Simulation summary

| Crystal | Space group | Theory | Result |
|---|---|---|---|
| Ga4La2O9 | Pbam, #55 | DFT (r2SCAN) | electron density of states mass 0.39 m_e; effective density of conduction states at 300 K 6.1e+18 per cm³; distance to the next conduction band 0.71 eV; hole mass 14 m_e; hole density of states mass 17 m_e; effective density of valence states at 300 K 1.8e+21 per cm³ |
| TlSrMnBr5 | C2/c | r2SCAN+U+rVV10 | electron density of states mass 2.9 m_e; effective density of conduction states at 300 K 1.2e+20 per cm³; distance to the next conduction band of its spin 0.10 eV; hole mass 8.0 m_e; hole density of states mass 7.9 m_e; effective density of valence states at 300 K 5.6e+20 per cm³ |
| SnY2Rb2S6 | C2/m, #12 | r2SCAN+rVV10 | electron density of states mass 1.7 m_e; effective density of conduction states at 300 K 5.6e+19 per cm³; distance to the next conduction band 1.62 eV; hole mass 1.3 m_e; hole density of states mass 2.8 m_e; effective density of valence states at 300 K 1.2e+20 per cm³ |
| SrTeSe2 | Pmn2_1, #31 | r2SCAN+rVV10 | electron density of states mass 0.68 m_e; effective density of conduction states at 300 K 1.4e+19 per cm³; distance to the next conduction band 0.05 eV; hole mass 0.61 m_e; hole density of states mass 1.9 m_e; effective density of valence states at 300 K 6.8e+19 per cm³ |
| U3CeRb2O12 | R-3m, #166 | DFT (r2SCAN) | electron density of states mass 20 m_e; effective density of conduction states at 300 K 2.2e+21 per cm³; distance to the next conduction band 0.14 eV; hole mass 4.2 m_e; hole density of states mass 8.2 m_e; effective density of valence states at 300 K 5.9e+20 per cm³ |
| CdTlBr3 | Pnma, #62 | r2SCAN+rVV10 | electron density of states mass 1.7 m_e; effective density of conduction states at 300 K 5.8e+19 per cm³; distance to the next conduction band 0.00 eV; hole mass 1.2 m_e; hole density of states mass 1.7 m_e; effective density of valence states at 300 K 5.6e+19 per cm³ |
| SnScCuS3 | P2_1/m, #11 | DFT (r2SCAN) | electron density of states mass 2.3 m_e; effective density of conduction states at 300 K 8.6e+19 per cm³; distance to the next conduction band 0.30 eV; hole mass 2.8 m_e; hole density of states mass 5.8 m_e; effective density of valence states at 300 K 3.5e+20 per cm³ |
| Na3Cr2SbS6 | C2/m | DFT (r2SCAN) | electron density of states mass 1.7 m_e; effective density of conduction states at 300 K 5.4e+19 per cm³; distance to the next conduction band of its spin 0.10 eV; distance to the conduction bottom of the other spin 0.76 eV; hole mass 2.0 m_e; hole density of states mass 1.2 m_e |
| Cu2F5 | P-1, #2 | DFT (r2SCAN) | electron density of states mass 4.8 m_e; effective density of conduction states at 300 K 2.6e+20 per cm³; distance to the next conduction band of its spin 0.11 eV; hole mass 12 m_e; hole density of states mass 12 m_e; effective density of valence states at 300 K 1e+21 per cm³ |
| YCsP2O7 | P2_1/c, #14 | DFT (r2SCAN) | electron density of states mass 0.52 m_e; effective density of conduction states at 300 K 9.3e+18 per cm³; distance to the next conduction band 0.77 eV; hole mass 13 m_e; hole density of states mass 10 m_e; effective density of valence states at 300 K 7.9e+20 per cm³ |
| Tl3KRb4Cl8 | R-3m, #166 | r2SCAN+rVV10 | electron density of states mass 0.57 m_e; effective density of conduction states at 300 K 1.1e+19 per cm³; distance to the next conduction band 0.44 eV; hole mass 4.8 m_e; hole density of states mass 11 m_e; effective density of valence states at 300 K 8.7e+20 per cm³ |
| Mn2RbCs3Cl8 | P-3m1, #164 | r2SCAN+U+rVV10 | electron density of states mass 0.52 m_e; effective density of conduction states at 300 K 9.3e+18 per cm³; distance to the next conduction band of its spin 0.48 eV; hole mass 11 m_e; hole density of states mass 13 m_e; effective density of valence states at 300 K 1.2e+21 per cm³ |
| C15H10BrFO | P-1, #2 | r2SCAN+rVV10 | electron density of states mass 5.9 m_e; effective density of conduction states at 300 K 3.6e+20 per cm³; distance to the next conduction band 0.49 eV; hole mass 12 m_e; hole density of states mass 7.7 m_e; effective density of valence states at 300 K 5.3e+20 per cm³ |
| UCdRb2Se4 | P2/m, #10 | r2SCAN+rVV10 | electron density of states mass 5.0 m_e; effective density of conduction states at 300 K 2.8e+20 per cm³; distance to the next conduction band of its spin 0.14 eV; hole mass 1.8 m_e; hole density of states mass 4.7 m_e; effective density of valence states at 300 K 2.6e+20 per cm³ |
| C30H20Cl2 | P-1, #2 | r2SCAN+rVV10 | electron density of states mass 4.6 m_e; effective density of conduction states at 300 K 2.4e+20 per cm³; distance to the next conduction band 0.80 eV; hole mass 3.9 m_e; hole density of states mass 4.8 m_e; effective density of valence states at 300 K 2.7e+20 per cm³ |
| Sr2Ni(SeO3)3 | P-1 | r2SCAN+U | electron density of states mass 4.9 m_e; effective density of conduction states at 300 K 2.7e+20 per cm³; distance to the next conduction band of its spin 0.02 eV; hole mass 16 m_e; hole density of states mass 7.8 m_e; effective density of valence states at 300 K 5.4e+20 per cm³ |
| LiCeF4 | I41/a | r2SCAN+U | electron density of states mass 39 m_e; effective density of conduction states at 300 K 6.1e+21 per cm³; distance to the next conduction band of its spin 0.00 eV; distance to the conduction bottom of the other spin 0.87 eV; hole density of states mass 27 m_e; effective density of valence states at 300 K 3.6e+21 per cm³ |
| Pb3BaO4 | P-62c, #190 | DFT (r2SCAN) | electron density of states mass 0.39 m_e; effective density of conduction states at 300 K 6e+18 per cm³; distance to the next conduction band 0.22 eV; hole mass 1.3 m_e; hole density of states mass 2.0 m_e; effective density of valence states at 300 K 7.4e+19 per cm³ |
| CuBaTe2O7 | Ama2, #40 | DFT (r2SCAN) | electron density of states mass 3.9 m_e; effective density of conduction states at 300 K 2e+20 per cm³; distance to the next conduction band of its spin 0.01 eV; hole mass 6.2 m_e; hole density of states mass 8.1 m_e; effective density of valence states at 300 K 5.8e+20 per cm³ |
| Sn3SrCs4Se9 | R3, #146 | r2SCAN+rVV10 | electron density of states mass 0.44 m_e; effective density of conduction states at 300 K 7.4e+18 per cm³; distance to the next conduction band 0.57 eV; hole mass 5.8 m_e; hole density of states mass 9.4 m_e; effective density of valence states at 300 K 7.3e+20 per cm³ |
| Cs2GeSe3 | C2/m, #12 | r2SCAN+rVV10 | electron density of states mass 1.8 m_e; effective density of conduction states at 300 K 6.2e+19 per cm³; distance to the next conduction band 0.38 eV; hole mass 2.1 m_e; hole density of states mass 2.2 m_e; effective density of valence states at 300 K 8e+19 per cm³ |
| Ba4GeAs4 | P-43n, #218 | r2SCAN+rVV10 | electron density of states mass 5.0 m_e; effective density of conduction states at 300 K 2.8e+20 per cm³; distance to the next conduction band 0.00 eV; hole mass 1.2 m_e; hole density of states mass 6.4 m_e; effective density of valence states at 300 K 4.1e+20 per cm³ |
| ScTm3Na4Te8 | R-3m, #166 | r2SCAN+rVV10 | electron density of states mass 1.7 m_e; effective density of conduction states at 300 K 5.4e+19 per cm³; distance to the next conduction band 0.00 eV; hole mass 0.48 m_e; hole density of states mass 1.0 m_e; effective density of valence states at 300 K 2.6e+19 per cm³ |
| C2H5K2NO5S2 | P21/c | r2SCAN+rVV10 | electron density of states mass 2.8 m_e; effective density of conduction states at 300 K 1.1e+20 per cm³; distance to the next conduction band 0.00 eV; hole mass 21 m_e; hole density of states mass 9.6 m_e; effective density of valence states at 300 K 7.4e+20 per cm³ |